{"formula": "CsCl-type BaS", "case": "(2 1 1) slab, top layer a half layer of BaS, then BaS, from the bulk band edges", "xc": "HSE06 hybrid DFT", "electron affinity (EA) [eV]": 2.0, "expt.": "BaS (cubic, Fm-3m): electron affinity = 0.84 eV (800 K)"}
{"formula": "triclinic Co1 O6 Sr2 W1", "sg": "P-1", "case": "(0 0 1) slab, top layer a half layer of Co, then O, from the bulk band edges", "xc": "r2SCAN+U", "electron affinity (EA) [eV]": 1.9}
{"formula": "trigonal Ba1 Ca2 Te3", "sg": "P-3m1", "case": "(10-10) slab, top layer a half layer of BaTe, then CaTe, from the bulk band edges", "xc": "HSE06 hybrid DFT", "electron affinity (EA) [eV]": 2.5}
{"formula": "triclinic Ag1 Fe2 Mo3 O12", "sg": "P-1", "case": "(0 0 1) slab, top layer 2 O, then O and FeO, from the bulk band edges", "xc": "r2SCAN+U", "electron affinity (EA) [eV]": 4.7}
{"formula": "triclinic In1 O6 V2", "sg": "P-1", "case": "(1 1 0) slab, top layer 2 O, then 2 O and V₂O, from the bulk band edges", "xc": "HSE06 hybrid DFT", "electron affinity (EA) [eV]": 4.7}
{"formula": "triclinic Hg₂(H₄TeO₆)(H₆TeO₆)·2H₂O", "sg": "P-1", "case": "(-1 1 1) slab, top layer H, then H, O and H₂O₂, from the bulk band edges", "xc": "HSE06 hybrid DFT", "electron affinity (EA) [eV]": 3.1}
{"formula": "hexagonal Al5 C3 N1", "sg": "P6₃/mmc", "case": "(0001) slab, top layer AlN, then Al, from the bulk band edges", "xc": "r2SCAN meta-GGA", "electron affinity (EA) [eV]": 2.9}
{"formula": "anorpiment (As₂S₃)", "case": "(0 1 0) slab, top layer S, then S and As, from the bulk band edges", "xc": "HSE06 hybrid DFT", "electron affinity (EA) [eV]": 3.8}
{"formula": "Ni(OH)2", "sg": "P-3m1", "case": "(01-13) surface, ending in H (out of NiH2) over O, NiH (out of NiH2) and O, from the bulk band edges", "xc": "r2SCAN+U+rVV10", "electron affinity (EA) [eV]": 0.7}
{"formula": "rhombohedral Mg1 S1", "sg": "R3m", "case": "(11-20) slab, top layer Mg1 S1, then Mg1 S1, from the bulk band edges", "xc": "r2SCAN meta-GGA", "electron affinity (EA) [eV]": 2.7}
{"formula": "hexagonal Ba3 Cl3 F6 In1", "sg": "P6₃/m", "case": "(10-10) slab, top layer Cl, then Ba and 2 F, from the bulk band edges", "xc": "HSE06 hybrid DFT", "electron affinity (EA) [eV]": 1.7}
{"formula": "Ag3Hg2In3Te8", "sg": "P-4", "case": "(110) surface, ending in Ag2In2Te4 over AgHg2InTe4, from the bulk band edges", "xc": "r2SCAN+rVV10", "electron affinity (EA) [eV]": 4.8}
{"formula": "monoclinic O5 S1 Ti1", "sg": "C2/c", "case": "(0 1 0) slab, top layer 2 O, then 2 O and Ti, from the bulk band edges", "xc": "r2SCAN meta-GGA", "electron affinity (EA) [eV]": 5.4}
{"formula": "orthorhombic Cu2 Ga1 La1 O7 Sr2", "sg": "Ima2", "case": "(1 0 0) slab, top layer a half layer of La, then 2 O, from the bulk band edges", "xc": "r2SCAN meta-GGA", "remark": "The ionisation energy lies outside the usual range, so it may be wrong", "electron affinity (EA) [eV]": 0.9}
{"formula": "tetragonal F1 O3 Sc1 Sr2", "sg": "P4/nmm", "case": "(1 0 0) slab, top layer F1 O3 Sc1 Sr2, then F1 O3 Sc1 Sr2, from the bulk band edges", "xc": "HSE06 hybrid DFT", "electron affinity (EA) [eV]": -0.2}
{"formula": "pyrite-type PtP₂", "case": "(1 1 0) slab, top layer P, then Pt₂P₂, from the bulk band edges", "xc": "r2SCAN meta-GGA", "electron affinity (EA) [eV]": 4.2}
{"formula": "monoclinic Cu2 Se2 Si1 Te2 Zn1", "sg": "C2", "case": "(0 0 1) slab, top layer a half layer of Zn, then Te, from the bulk band edges", "xc": "r2SCAN meta-GGA", "electron affinity (EA) [eV]": 4.2}
{"formula": "orthorhombic Ba1 Cu1 La1 S3", "sg": "Pnma", "case": "(0 0 1) slab, top layer Ba, then S, from the bulk band edges", "xc": "HSE06 hybrid DFT", "electron affinity (EA) [eV]": 1.4}
{"formula": "orthorhombic Ba2 Cu3 Li1 O6", "sg": "Fmmm", "case": "(1 1 1) slab, top layer O, then LiCu₂O₃, from the bulk band edges", "xc": "r2SCAN meta-GGA", "electron affinity (EA) [eV]": 3.7}
{"formula": "double perovskite Sr₂SmSbO₆", "case": "(0 0 1) slab, top layer O, then 2 Sr, from the bulk band edges", "xc": "HSE06 hybrid DFT", "remark": "4f levels left out", "electron affinity (EA) [eV]": -0.3}
{"formula": "monoclinic P4 V1", "sg": "C2/c", "case": "(0 0 1) slab, top layer 2 P, then V, from the bulk band edges", "xc": "r2SCAN meta-GGA", "electron affinity (EA) [eV]": 4.9}
{"formula": "monoclinic ordered GeSe₀.₂₅S₀.₇₅", "sg": "Pm", "case": "(1 0 3) slab, top layer GeSeS, then Ge, from the bulk band edges", "xc": "HSE06 hybrid DFT", "electron affinity (EA) [eV]": 4.0}
{"formula": "monoclinic Cu1 Ga1 Se1 Te1", "sg": "Cc", "case": "(1 1 -1) slab, top layer Se, then Ga, from the bulk band edges", "xc": "r2SCAN+rVV10", "electron affinity (EA) [eV]": 4.4}
{"formula": "C12H8Ca2O6", "sg": "P21/c", "case": "(001) surface, ending in H2O (out of C2H2O) over CaC2H, C, 2 C (out of C2H2O) and CO2, from the bulk band edges", "xc": "HSE06 hybrid DFT", "electron affinity (EA) [eV]": 2.7}
{"formula": "orthorhombic ordered In₀.₅Al₀.₅N", "sg": "Pmc2₁", "case": "(1 0 0) slab, top layer InN, then AlN, from the bulk band edges", "xc": "HSE06 hybrid DFT", "electron affinity (EA) [eV]": 3.0}
{"formula": "Li2SrGeS4", "sg": "I-42m", "case": "(110) surface, ending in half a plane of Li over S, from the bulk band edges", "xc": "HSE06 hybrid DFT", "electron affinity (EA) [eV]": 2.7}
{"formula": "monoclinic B4 C1", "sg": "Cm", "case": "(0 0 1) slab, top layer 2 B, then BC, from the bulk band edges", "xc": "r2SCAN meta-GGA", "electron affinity (EA) [eV]": 2.6}
{"formula": "orthorhombic O9 Te2 V2", "sg": "Fdd2", "case": "(0 1 0) slab, top layer O, then O and V, from the bulk band edges", "xc": "HSE06 hybrid DFT", "electron affinity (EA) [eV]": 5.7}
{"formula": "rhombohedral Ir1 O6 Y3", "sg": "R-3", "case": "(10-11) slab, top layer a half layer of Ir, then O and O, from the bulk band edges", "xc": "HSE06 hybrid DFT", "electron affinity (EA) [eV]": 1.7}
{"formula": "monoclinic Ag2 In2 S1 Te3", "sg": "C2", "case": "(1 1 0) slab, top layer Ag, then Te, from the bulk band edges", "xc": "r2SCAN+rVV10", "electron affinity (EA) [eV]": 4.6}
{"formula": "cubic La2O3", "sg": "Ia-3", "case": "(201) surface, ending in La over La and 2 O, from the bulk band edges", "xc": "r2SCAN meta-GGA", "electron affinity (EA) [eV]": 0.2, "expt.": "La2O3 (P-3m1): electron affinity = 1.9 eV"}
{"formula": "SrSnS3", "sg": "Pnma", "case": "(101) surface, ending in S over Sr, from the bulk band edges", "xc": "r2SCAN meta-GGA", "electron affinity (EA) [eV]": 4.8}